Calculated properties

Task: estimate the LDA result for the neutral Si vacancy in C2SiZr in #160 (supercell of 28 atoms) (remark: doubtful: the moment doesn't fit the electron count, so bands are partly filled on this k-mesh).
Answer: theoretical width of the largest electronic gap close to E_F 0.616 eV and theoretical occupied-unoccupied gap 0.000 eV

Q: What does RPBE give for MgSiO3 in C2/m?
A: The theoretical band gap E_g is 4.24 eV.
Experiment gives MgSiO3 (enstatite, Pbca) a band gap of 8.8 eV (300 K, normal-incidence specular reflectance).

Task: estimate the PET-MAD-S 1.6 (machine-learned potential) result for N3TiVW in #38.
Answer: heat of formation -1.22 eV/atom

Task: estimate the PBE0@PBE result for the (110) surface of InAlN2 in I-42d (10.1 Å film).
Answer: ionization potential (IP) 6.51 eV